Relaxed structures from a DFT study of Be on Ga's site at the threading screw (c-type) dislocation in GaN (P63mc)

They can include metastable forms and reference structures, such as a clean host or a free molecule. Learned potentials proposed many of the starting structures, and made any amorphous part.

The defect in the dipole's cell (BeGa335N336, charge +1), relaxed in r2SCAN:
672
Lattice="17.5781 -19.2567 2.5678 20.6375 19.2567 -2.5087 0 0 10.3674" pbc="T T T"
N 15.379 13.29 -1.403
N 16.97 10.526 -1.347
N 23.314 10.559 -1.302
N 24.886 13.335 -1.291
N 20.14 10.548 -1.246
N 18.535 13.314 -1.194
N 21.71 13.326 -1.162
N 23.271 16.099 -0.99
Ga 13.757 8.684 -0.927
Ga 26.524 8.737 -0.88
N 20.09 16.09 -0.948
Ga 15.349 11.441 -0.81
Ga 15.357 5.938 -0.668
Ga 24.948 5.973 -0.672
Ga 16.95 8.693 -0.692
Ga 23.337 8.723 -0.666
Ga 24.92 11.483 -0.73
Ga 20.143 8.711 -0.602
Ga 18.534 11.457 -0.625
Ga 21.728 11.47 -0.599
Ga 16.923 14.209 -0.581
Ga 18.558 5.953 -0.517
Ga 21.754 5.967 -0.516
Ga 20.114 14.215 -0.463
Ga 23.308 14.227 -0.51
Ga 23.376 3.224 -0.352
Ga 16.975 3.205 -0.336
Ga 20.177 3.213 -0.287
N 4.231 3.233 -0.247
Ga 18.493 16.96 -0.243
Ga 21.682 16.968 -0.225
Ga 12.202 0.461 0.014
Ga 15.403 0.465 -0.015
Ga 18.604 0.466 -0.005
Ga 21.811 0.473 -0.003
N 7.486 3.221 0.058
N 32.806 3.274 0.057
N 9.257 0.386 0.232
Ga 2.613 2.284 0.237
Ga 23.421 -2.268 0.368
Ga 34.423 2.246 0.422
Ga 5.816 2.282 0.354
N 28.305 -3.175 0.475
Ga 13.833 -2.277 0.479
N 9.052 5.937 0.497
N 31.237 5.999 0.519
Ga 26.633 -2.254 0.603
N 29.554 3.303 0.694
N 10.623 8.689 0.687
Ga 24.999 -5.022 0.771
N 8.942 -3.136 0.776
N 10.739 3.203 0.801
N 29.656 8.751 0.753
N 7.424 -5.915 0.923
Ga 12.246 -5.011 0.911
Ga 10.632 -2.236 0.936
Ga 9.047 2.38 0.867
Ga 7.391 5.023 0.87
Ga 32.912 5.118 0.905
N 28.044 6.008 0.945
Ga 31.283 2.735 0.987
N 12.228 5.932 0.963
N 13.799 8.684 1.029
Ga 26.574 -7.797 1.071
N 31.383 -3.18 1.129
Ga 8.988 7.766 1.143
N 26.479 8.75 1.076
N 15.393 11.432 1.143
Ga 10.652 -7.753 1.15
Ga 28.17 -5.015 1.174
N 24.893 11.506 1.225
N 5.799 -3.156 1.315
N 26.535 3.168 1.346
N 15.384 5.91 1.289
N 24.918 5.953 1.283
N 16.972 8.679 1.263
N 23.32 8.721 1.288
N 18.552 11.463 1.329
Ga 29.744 -7.808 1.434
Ga 9.059 -4.972 1.365
N 13.811 3.128 1.429
Ga 10.586 5.014 1.383
Ga 29.678 5.13 1.368
N 18.568 5.925 1.439
N 21.748 5.941 1.439
N 20.146 8.703 1.352
N 21.723 11.482 1.355
N 16.967 14.228 1.374
N 23.296 14.258 1.445
Ga 7.474 -7.757 1.505
N 34.495 -3.162 1.513
Ga 29.785 -2.197 1.531
Ga 12.169 7.773 1.527
N 20.127 14.24 1.491
N 28.398 0.372 1.62
N 16.991 3.157 1.621
N 23.367 3.173 1.605
Ga 28.105 7.844 1.564
Ga 13.761 10.521 1.636
Ga 31.33 -5.05 1.667
N 7.152 -0.365 1.663
N 20.18 3.17 1.669
Ga 26.516 10.585 1.722
N 18.529 17 1.711
N 21.693 17.005 1.73
Ga 5.866 -5.022 1.786
N 4.142 -0.387 1.807
Ga 26.535 5.058 1.83
Ga 15.355 7.771 1.83
Ga 15.368 13.244 1.83
Ga 7.386 -2.247 1.888
N 0.987 -0.404 1.857
N 36.013 -0.4 1.923
N 32.8 -0.341 1.852
N 15.429 0.39 1.941
N 25.038 0.398 1.911
Ga 28.142 2.293 1.89
Ga 13.76 5.018 1.859
Ga 24.933 7.814 1.853
Ga 16.953 10.518 1.884
Ga 23.331 10.563 1.927
Ga 24.918 13.329 1.937
N 12.256 0.285 1.97
N 18.615 0.413 1.951
N 21.814 0.417 1.954
Ga 12.236 2.215 2.047
Ga 18.552 7.783 1.99
Ga 21.744 7.801 1.998
Ga 20.139 10.544 1.983
Ga 18.534 13.286 2.035
Ga 32.888 -2.281 2.139
N 29.634 -0.267 2.073
Ga 16.962 5.034 2.088
Ga 23.351 5.053 2.081
Ga 21.723 13.305 2.067
Ga 4.232 -2.276 2.187
N 2.602 2.35 2.193
Ga 20.16 5.044 2.154
Ga 23.305 16.063 2.236
N 15.356 -16.039 2.335
N 18.582 -16.03 2.262
N 17.03 -2.336 2.273
N 20.228 -2.328 2.251
N 23.435 -2.331 2.325
Ga 8.799 0.343 2.309
Ga 15.394 2.284 2.308
Ga 24.965 2.3 2.268
N 5.794 2.378 2.304
Ga 20.109 16.044 2.28
N 13.844 -2.359 2.431
Ga 18.583 2.295 2.386
Ga 21.775 2.301 2.383
N 34.415 2.352 2.383
N 16.994 -13.291 2.517
N 20.204 -13.29 2.515
N 18.624 -5.069 2.48
N 21.823 -5.067 2.524
N 18.609 -10.549 2.611
N 17.019 -7.805 2.632
N 20.218 -7.808 2.614
N 15.427 -5.074 2.584
N 26.671 -2.356 2.577
Ga 2.577 0.46 2.592
Ga 5.702 0.473 2.585
N 13.81 -13.257 2.676
N 23.42 -13.299 2.69
N 21.815 -10.552 2.682
N 15.413 -10.537 2.695
N 23.418 -7.809 2.748
N 25.02 -5.061 2.725
Ga 13.854 -0.457 2.748
Ga 17.022 -0.453 2.692
Ga 26.584 -0.459 2.739
Ga 20.207 -0.448 2.689
Ga 23.401 -0.443 2.706
Ga 34.437 0.44 2.698
Ga 37.62 0.45 2.673
Ga 31.347 0.59 2.705
Ga 16.988 -16.981 2.816
N 13.818 -7.804 2.803
N 8.961 2.269 2.825
N 31.23 2.498 2.832
N 7.419 5.053 2.823
N 25.017 -10.564 2.91
N 12.207 -10.518 2.929
N 12.235 -5.082 2.863
N 10.679 -2.418 2.897
N 32.857 5.103 2.856
N 26.605 -7.815 3.026
Ga 18.629 -3.199 2.971
Ga 21.816 -3.195 3.002
Ga 4.192 3.208 2.979
Ga 18.602 -14.226 3.07
Ga 21.788 -14.227 3.149
N 10.611 -7.757 3.108
N 28.207 -5.085 3.129
Ga 15.452 -3.203 3.064
Ga 10.717 -0.531 3.103
N 9.033 7.755 3.101
Ga 15.419 -14.228 3.15
Ga 17.019 -11.468 3.248
Ga 20.202 -11.47 3.242
Ga 17.036 -5.953 3.203
Ga 20.216 -5.953 3.176
Ga 25.011 -3.184 3.169
Ga 15.439 -8.703 3.349
Ga 18.619 -8.711 3.258
Ga 21.8 -8.713 3.319
Ga 23.397 -5.952 3.3
N 9.006 -4.982 3.326
Ga 7.372 3.173 3.27
Ga 32.93 3.245 3.344
N 10.63 4.964 3.345
N 29.631 5.067 3.322
Ga 23.384 -11.477 3.399
Ga 13.843 -11.433 3.409
N 29.79 -7.815 3.391
Ga 13.858 -5.96 3.387
Ga 12.305 -3.231 3.364
Ga 24.977 -8.726 3.53
N 7.429 -7.742 3.462
N 29.93 -2.489 3.478
N 12.209 7.741 3.485
N 28.068 7.815 3.52
Ga 12.244 -8.68 3.582
Ga 26.562 -5.972 3.591
N 31.416 -5.098 3.617
N 13.794 10.515 3.591
Ga 10.656 -11.422 3.709
Ga 10.655 -5.916 3.731
N 5.835 -4.973 3.744
Ga 28.2 -3.262 3.683
Ga 8.98 5.914 3.721
Ga 31.296 5.978 3.744
N 26.484 10.577 3.678
N 7.419 -2.168 3.847
N 27.987 2.239 3.828
N 13.805 4.979 3.816
N 26.478 5.036 3.786
N 15.385 7.754 3.785
N 24.903 7.802 3.808
N 16.968 10.528 3.837
N 15.372 13.291 3.781
Ga 9.062 -8.669 3.913
Ga 28.154 -8.731 3.859
N 18.562 7.773 3.943
Ga 10.575 8.682 3.914
N 20.138 10.55 3.937
N 23.311 10.564 3.882
N 24.884 13.338 3.894
Ga 29.753 -5.989 4.021
Ga 9.074 -3.154 3.981
N 12.247 2.174 3.991
Ga 10.568 3.131 3.994
Ga 29.624 3.255 3.962
N 16.98 5.006 4.042
N 23.321 5.033 4.035
N 21.733 7.791 3.952
Ga 29.702 8.743 3.982
N 18.534 13.313 3.99
N 21.708 13.328 4.022
N 32.976 -2.25 4.086
N 4.238 -2.23 4.144
Ga 29.734 -0.715 4.131
N 20.155 5.021 4.108
Ga 7.472 -5.915 4.15
N 24.894 2.27 4.221
Ga 12.16 5.92 4.19
Ga 28.101 6.001 4.188
N 20.087 16.09 4.237
N 23.27 16.1 4.194
N 15.395 2.244 4.262
N 18.576 2.261 4.341
N 21.747 2.27 4.337
Ga 13.755 8.685 4.257
Ga 26.517 8.746 4.307
Ga 31.397 -3.321 4.377
Ga 15.345 11.441 4.374
Ga 5.884 -3.167 4.54
N 2.621 0.5 4.546
N 5.833 0.532 4.518
Ga 15.354 5.94 4.516
Ga 24.929 5.988 4.513
Ga 16.947 8.695 4.492
Ga 23.331 8.73 4.518
Ga 24.917 11.487 4.455
N 16.991 -0.49 4.647
N 20.175 -0.484 4.644
N 37.642 0.49 4.63
Ga 26.512 3.247 4.578
Ga 20.139 8.715 4.582
Ga 18.532 11.457 4.56
Ga 21.725 11.473 4.585
Ga 16.92 14.206 4.604
Ga 34.508 -3.229 4.737
N 13.783 -0.505 4.705
N 23.329 -0.485 4.659
N 26.397 -0.497 4.685
N 31.29 0.427 4.674
N 34.463 0.484 4.657
Ga 13.752 3.193 4.652
Ga 18.552 5.957 4.667
Ga 21.743 5.975 4.668
Ga 20.111 14.216 4.722
Ga 23.307 14.229 4.675
N 16.984 -16.917 4.773
Ga 16.966 3.207 4.848
Ga 23.339 3.238 4.832
N 18.609 -3.225 4.926
Ga 7.496 -0.4 4.902
Ga 28.001 0.48 4.922
N 4.237 3.235 4.936
Ga 20.159 3.22 4.897
Ga 18.484 16.957 4.944
N 18.596 -14.178 5.024
N 15.399 -3.226 5.021
N 21.811 -3.228 4.957
Ga 4.24 -0.447 5.041
Ga 21.678 16.968 4.961
N 15.397 -14.179 5.105
N 21.794 -14.172 5.103
N 20.217 -5.966 5.131
N 25.01 -3.235 5.126
Ga 1.033 -0.461 5.087
Ga 32.868 -0.508 5.097
N 10.461 -0.403 5.085
N 17.004 -11.441 5.201
N 20.206 -11.442 5.195
N 18.611 -8.703 5.211
N 17.011 -5.962 5.157
Ga 36.058 -0.477 5.157
Ga 12.199 0.461 5.199
Ga 15.394 0.466 5.169
Ga 18.582 0.468 5.179
Ga 21.752 0.477 5.184
Ga 24.884 0.506 5.164
N 7.489 3.222 5.241
N 15.408 -8.694 5.303
N 21.815 -8.711 5.273
N 13.799 -5.952 5.344
N 23.42 -5.974 5.256
N 12.168 -3.197 5.328
N 32.827 3.222 5.277
N 23.409 -11.458 5.353
N 13.808 -11.425 5.363
N 9.258 0.386 5.417
Ga 2.622 2.285 5.421
Ga 18.59 -16.053 5.489
N 12.2 -8.686 5.539
N 25.014 -8.733 5.486
N 26.611 -5.983 5.549
Ga 17.016 -2.282 5.502
Ga 20.203 -2.281 5.479
Ga 23.383 -2.274 5.549
Ga 5.82 2.283 5.539
Ga 15.411 -16.059 5.555
N 28.214 -3.219 5.635
Ga 34.474 2.248 5.616
Ga 17.013 -13.299 5.746
Ga 20.191 -13.299 5.744
N 10.61 -11.442 5.664
N 10.589 -5.921 5.691
Ga 18.618 -5.033 5.71
Ga 13.829 -2.278 5.664
N 9.053 5.937 5.68
N 31.244 5.977 5.697
Ga 18.611 -10.543 5.841
N 28.199 -8.743 5.816
Ga 20.208 -7.79 5.844
Ga 15.432 -5.03 5.815
Ga 21.802 -5.035 5.753
Ga 26.545 -2.271 5.779
Ga 13.851 -13.272 5.918
Ga 23.374 -13.311 5.916
Ga 15.433 -10.531 5.928
Ga 21.794 -10.549 5.911
N 9.019 -8.683 5.869
Ga 17.025 -7.783 5.864
Ga 31.286 2.215 5.883
N 29.623 3.205 5.897
N 10.622 8.687 5.87
N 29.662 8.741 5.938
Ga 13.838 -7.776 6.034
Ga 23.391 -7.798 5.977
N 29.787 -5.972 5.977
Ga 24.977 -5.038 5.954
N 8.941 -3.135 5.96
N 10.74 3.204 5.985
Ga 24.978 -10.569 6.138
N 7.423 -5.913 6.107
Ga 12.244 -5.011 6.095
Ga 10.631 -2.236 6.121
Ga 9.049 2.38 6.052
Ga 7.392 5.023 6.054
Ga 32.885 5.039 6.084
N 12.228 5.932 6.147
N 28.082 5.969 6.14
Ga 12.245 -10.521 6.158
N 13.798 8.684 6.213
Ga 10.65 -7.752 6.335
Ga 26.564 -7.808 6.253
N 31.361 -3.18 6.304
Ga 8.987 7.765 6.327
N 26.491 8.737 6.262
N 15.39 11.433 6.327
Ga 28.135 -5.045 6.357
N 16.972 8.68 6.447
N 24.896 11.502 6.41
Ga 9.058 -4.971 6.55
N 5.799 -3.155 6.5
N 26.53 3.165 6.539
Ga 29.731 5.042 6.536
N 15.383 5.91 6.473
N 24.924 5.951 6.469
N 20.147 8.704 6.536
N 23.322 8.72 6.473
N 18.551 11.465 6.514
N 21.723 11.483 6.539
Ga 29.74 -7.811 6.618
N 13.81 3.128 6.613
Ga 10.587 5.014 6.568
N 18.567 5.926 6.623
N 21.748 5.943 6.624
N 16.96 14.228 6.557
N 23.294 14.259 6.629
Ga 7.473 -7.754 6.689
N 34.489 -3.169 6.694
Ga 29.667 -2.295 6.658
Ga 12.168 7.773 6.711
Ga 28.12 7.818 6.745
N 20.121 14.244 6.676
N 7.152 -0.364 6.848
N 16.989 3.158 6.805
N 23.36 3.178 6.79
Ga 13.758 10.521 6.82
Ga 31.317 -5.052 6.854
N 28.172 0.355 6.89
N 20.177 3.172 6.854
Ga 26.52 10.577 6.906
N 18.499 17.002 6.897
N 21.68 17.006 6.915
Ga 5.865 -5.021 6.97
N 0.988 -0.404 7.044
N 4.143 -0.386 6.992
Ga 28.166 2.296 7.028
Ga 13.76 5.019 7.043
Ga 26.547 5.054 7.01
Ga 15.354 7.772 7.014
Ga 24.937 7.812 7.037
Ga 15.358 13.248 7.011
Ga 7.385 -2.246 7.073
N 32.808 -0.373 7.066
N 36.013 -0.405 7.12
N 15.425 0.39 7.126
N 18.607 0.414 7.136
N 21.796 0.419 7.143
N 24.985 0.411 7.125
Ga 16.951 10.52 7.068
Ga 23.331 10.563 7.111
Ga 24.917 13.327 7.121
N 12.255 0.285 7.155
Ga 12.237 2.215 7.231
Ga 18.552 7.784 7.174
Ga 21.745 7.802 7.183
Ga 20.138 10.546 7.167
Ga 18.528 13.289 7.218
Ga 32.867 -2.304 7.327
N 29.392 -0.364 7.301
Ga 16.962 5.034 7.272
Ga 20.16 5.045 7.339
Ga 23.353 5.055 7.266
Ga 21.719 13.308 7.25
N 18.597 -16.025 7.444
Ga 4.23 -2.275 7.372
N 20.218 -2.328 7.436
N 2.606 2.35 7.378
Ga 23.297 16.065 7.42
N 15.386 -16.029 7.513
N 17.026 -2.337 7.457
N 23.414 -2.328 7.508
Ga 8.799 0.343 7.494
Ga 15.393 2.284 7.492
Ga 24.963 2.309 7.457
N 5.796 2.379 7.488
Ga 20.091 16.051 7.463
N 13.842 -2.36 7.616
Ga 18.581 2.295 7.571
Ga 21.773 2.303 7.568
N 34.44 2.332 7.573
N 16.997 -13.288 7.701
N 20.206 -13.288 7.699
N 18.62 -5.07 7.665
N 21.816 -5.067 7.708
N 18.608 -10.549 7.795
N 17.015 -7.808 7.817
N 20.216 -7.809 7.798
N 15.424 -5.076 7.768
N 26.622 -2.345 7.751
Ga 2.575 0.46 7.777
Ga 5.702 0.474 7.77
N 13.795 -13.28 7.871
N 23.421 -13.299 7.874
N 21.815 -10.552 7.866
N 15.407 -10.544 7.881
N 23.415 -7.81 7.932
N 25.008 -5.062 7.911
Ga 13.853 -0.458 7.932
Ga 17.019 -0.453 7.877
Ga 20.201 -0.448 7.876
Ga 23.388 -0.44 7.897
Ga 26.584 -0.436 7.894
Ga 34.41 0.425 7.898
Ga 37.614 0.449 7.861
Ga 31.218 0.45 7.886
N 31.253 2.338 7.925
Ga 17.009 -16.978 8
N 13.816 -7.807 7.987
N 12.233 -5.084 8.047
N 8.963 2.269 8.009
N 7.421 5.055 8.008
N 32.851 5.07 8.038
N 25.015 -10.566 8.094
N 12.205 -10.525 8.113
N 10.677 -2.419 8.081
N 26.598 -7.822 8.209
Ga 15.45 -3.205 8.248
Ga 18.624 -3.2 8.155
Ga 21.807 -3.195 8.186
Ga 4.193 3.209 8.163
Ga 15.421 -14.226 8.334
Ga 18.605 -14.223 8.254
Ga 21.789 -14.226 8.333
N 10.61 -7.761 8.292
N 28.179 -5.097 8.314
Ga 10.716 -0.532 8.287
N 9.034 7.757 8.285
Ga 17.019 -11.468 8.432
Ga 20.202 -11.469 8.426
Ga 18.617 -8.711 8.442
Ga 17.033 -5.955 8.387
Ga 20.212 -5.954 8.36
Ga 24.993 -3.181 8.351
Ga 32.882 3.185 8.438
Ga 15.435 -8.708 8.533
Ga 21.798 -8.714 8.503
Ga 23.39 -5.953 8.484
N 9.006 -4.984 8.511
Ga 12.303 -3.232 8.548
Ga 7.373 3.174 8.454
N 10.632 4.964 8.53
N 29.669 5.036 8.493
Ga 13.835 -11.452 8.592
Ga 23.383 -11.478 8.584
N 29.784 -7.818 8.573
N 7.431 -7.746 8.646
Ga 13.857 -5.962 8.571
N 29.85 -2.562 8.59
Ga 24.972 -8.73 8.715
N 12.211 7.741 8.669
N 28.079 7.8 8.7
Ga 12.243 -8.686 8.766
Ga 26.546 -5.982 8.78
N 31.402 -5.102 8.801
Be 29.845 -1.026 8.842
N 13.796 10.515 8.776
Ga 10.658 -11.445 8.889
Ga 10.654 -5.919 8.915
N 5.834 -4.974 8.928
Ga 28.146 -3.271 8.866
Ga 8.982 5.915 8.905
Ga 31.308 5.972 8.92
N 26.487 10.57 8.861
Ga 28.15 -8.733 9.043
N 7.417 -2.168 9.031
N 28.107 2.23 8.99
N 13.807 4.978 9
N 26.506 5.014 8.966
N 15.387 7.753 8.969
N 24.912 7.79 8.992
Ga 9.063 -8.677 9.096
Ga 29.752 3.211 9.085
N 18.565 7.77 9.127
N 21.738 7.785 9.136
Ga 10.577 8.684 9.098
Ga 29.74 -5.991 9.2
Ga 9.072 -3.155 9.165
N 12.25 2.174 9.176
Ga 10.57 3.131 9.179
N 16.984 5.004 9.227
N 23.338 5.023 9.219
Ga 29.706 8.739 9.163
Ga 7.471 -5.917 9.333
N 32.928 -2.28 9.269
N 4.232 -2.23 9.328
N 20.164 5.017 9.293
N 15.401 2.243 9.447
N 24.954 2.267 9.409
Ga 12.162 5.92 9.374
Ga 28.126 5.981 9.355
N 18.589 2.26 9.526
N 21.776 2.266 9.522
Ga 31.328 -3.315 9.552
Ga 5.88 -3.167 9.724
N 30.805 -0.063 9.703
N 2.602 0.497 9.731
N 5.826 0.531 9.703
N 17.005 -0.488 9.832
N 20.214 -0.48 9.832
N 37.591 0.485 9.818
Ga 13.756 3.192 9.836
Ga 26.581 3.228 9.755
Ga 34.474 -3.226 9.92
N 13.789 -0.504 9.889
N 23.431 -0.475 9.853
N 26.696 -0.441 9.85
N 34.308 0.468 9.852
N 16.99 -16.919 9.958
Ga 28.321 0.584 10.045
N 18.621 -3.222 10.111
N 21.838 -3.218 10.144
Ga 7.493 -0.4 10.085
N 18.598 -14.177 10.208
N 15.405 -3.225 10.205
Ga 4.229 -0.447 10.224
N 15.402 -14.185 10.29
N 21.796 -14.17 10.287
N 17.015 -5.96 10.341
N 20.225 -5.961 10.315
N 25.069 -3.203 10.317
Ga 1.004 -0.459 10.268
Ga 32.634 -0.526 10.254
Ga 35.976 -0.472 10.33
N 10.462 -0.402 10.269
Ga 25.04 0.491 10.315
N 17.006 -11.442 10.386
N 20.208 -11.44 10.38
N 18.614 -8.701 10.395
N 23.436 -5.962 10.442
N 23.411 -11.455 10.538
N 13.806 -11.436 10.546
N 15.408 -8.697 10.487
N 21.82 -8.706 10.457
N 13.801 -5.952 10.528
N 12.171 -3.196 10.512
Ga 15.413 -16.064 10.743
Ga 18.591 -16.054 10.672
N 12.202 -8.687 10.722
N 25.02 -8.725 10.671
N 26.633 -5.965 10.739
Ga 17.023 -2.281 10.686
Ga 20.22 -2.279 10.663
N 10.616 -11.448 10.846
Ga 17.014 -13.3 10.93
Ga 20.193 -13.298 10.928
N 10.59 -5.922 10.875
Ga 18.623 -5.031 10.894
Ga 21.812 -5.029 10.937
Ga 18.612 -10.542 11.025
N 28.202 -8.741 11
Ga 17.026 -7.783 11.047
Ga 20.212 -7.786 11.028
Ga 15.434 -5.029 10.998
Ga 13.843 -13.291 11.085
Ga 23.376 -13.308 11.1
Ga 15.431 -10.535 11.109
Ga 21.796 -10.546 11.095
N 9.021 -8.686 11.052
Ga 13.839 -7.776 11.217
Ga 23.398 -7.79 11.161
N 29.801 -5.972 11.159
Ga 24.981 -10.564 11.322
Ga 12.247 -10.524 11.339
